Calculated properties

GeSiC [Imm2], -3% uniaxial strain along [100] by DFT-r2SCAN => largest C–ligand distance in the first coordination shell 2.045 Å, average strain perpendicular to the loading direction 0.737 %
AuAs [P21/m] by DFT-PBEsol => vt (polycrystal) 1.496 km/s, Debye temperature (elastic) 190.4 K
NaS [No. 160] by DFT-r2SCAN => theoretical energy gap 1.48 eV
Hf2TiS2Se4 [No. 12] by DFT (LDA) (remark: doubtful: the gap is so narrow that the bands may be crossed or inverted) => theoretical energy gap 0.04 eV
TaWZr2C4 [No. 25] by HSE12s+SOC => theoretical energy gap 0.00 eV
W3MoSe2Te6 [P3m1], +2.4% uniaxial strain along [1-100] by r2SCAN+rVV10 => strain-induced change in total energy 5.964 meV atom⁻¹, axial stress under uniaxial loading (tensile positive) 3.218 GPa
MoVTe4 [No. 187], -4.5% uniaxial strain along [1-100] by PBEsol+DMFT => maximum PM-phase persistent d-shell moment 0.779 Bohr magnetons, largest unscreened (instantaneous) d-shell local moment 2.015 Bohr magnetons, quasiparticle mass enhancement 1/Z 1.700
V8Se3S [No. 107] by rVV10 => V/N 16.1 Å3/atom